First-principles data

Within ωB97M-V//r2SCAN+rVV10, the reaction Zr(CH3CN)* + 4 F* → ZrF4(CH3CN)(g) at the added Zr atom (originally bonded to 6 F) on β-ZrF4(100) with one additional formula unit of ZrF4 (cell area 1.54 nm²) (remark: not checked against measurements) is found to have an energy to desorb the etch product of 2.70 eV.

Within rev-vdW-DF2//r2SCAN+rVV10, the reaction Sc(CH3CN)* + 3 F* → Sc vacancy + ScF3(CH3CN)(g) at a top Sc atom (originally bonded to 5 F) on ScF3(100) slab at its fivefold-coordinated site (cell area 1.62 nm²) (remark: not checked against measurements; includes a rearrangement of the surface; the vacancy's form may be peculiar to r2SCAN+rVV10) is found to have an energy to desorb the etch product of 5.20 eV.

the reaction Ti(CH3)2Cp2* → Ti(CH2)(CH3)Cp2* + H* on N/Ti-terminated TiN(100) was studied in harmonic transition-state theory on RPBE//rev-vdW-DF2, where its log10 of the reverse rate constant in s⁻¹ at 300 °C, per site at unit coverages equals 8.3 and its base-10 logarithm of the reactive sticking coefficient at 300 °C equals -21.5.

interstitial H near the interface of SiO2 on the polar faces of Al0.25Ga0.75N (4.8 Å into the Al0.25Ga0.75N from interface 2, the N face, (000-1), of Al0.25Ga0.75N against SiO2, bonded to 1 N at charge +1, bonded to 3 Al at charge -1) was studied in HSE06 (remark: one site in one model; shallow levels aren't counted), where its stable charge state q at EF = EV (Al0.25Ga0.75N) equals 1 e and its stable defect charge state at EF = EC of Al0.25Ga0.75N equals -1 e.